Computed values

* IrCl3* on Si-terminated IrSi(011) (b < a < c) at a preadsorbed Cl coverage of 7.6 nm⁻², 1.57 nm² cell: rev-vdW-DF2 (remark: the layer rearranges into a higher form than its reference, and a lower one may exist; an adsorbed state may be short-lived) shortest Ir-Si distance (adsorbate Ir, surface Si) 2.33 Å, shortest bond between an Ir atom of the adsorbate and an Ir atom of the surface 2.81 Å, shortest Cl-Ir distance (adsorbate Cl, surface Ir) 2.55 Å, longest Ir–Cl bond in the adsorbed species 2.40 Å